First-principles data

* Zn6S3SeTe2 [P1], Cl substituting for S (site 1 of 3), 1 in 6: HSE06 (remark: doubtful: it includes the strain energy of another functional's geometry) substitutional energy 1.62 eV
* Al9Cu2Ni2Pt2 [P-3m1, #164], point defect Ga_Al (next to 6 Ni), 1-in-27 replacement: optB88-vdW (remark: doubtful: it includes the strain energy of another functional's geometry) substitutional energy 0.55 eV
* Hf4RhPd3 [Pm], Au substituting for Pd (site 2 of 3), 1 in 12: r2SCAN DOS near E_F (about ±0.4 eV) 0.711 states/eV per atom
* GaInSe3 [P21/m, #11]: rVV10 calculated energy gap 0.29 eV
* rutile titanium dioxide, point defect Ca_Ti, 1-in-16 replacement: r2SCAN+D3(BJ) (remark: doubtful: the moment doesn't fit the electron count, so bands are partly filled on this k-mesh) total spin moment per cell 0.893 μB, largest on-site spin moment 0.091 μB
* LaFAt2 [R3m, #160], two-dimensional crystal, 1L: rVV10 EA 3.81 eV
* Pt2La3Ge4 [C2/m, #12], (010) slab, 4.3 Å thick film: HSE06 calculated energy gap 0.00 eV
* CoMn2O6 [C2/m, #12], two-dimensional crystal, 2 layers thick: r2SCAN+D3(BJ) (remark: not the ground state) net magnetic moment μ 0.78 μ_B/atom